DFT results

AgCo5Sn2 (Pm) by DFT-LDA → net magnetic moment 0.6 μB/atom
rutile-type NiF2 by r2SCAN meta-GGA (remark: not the ground state) → net magnetic moment 0.7 μB/atom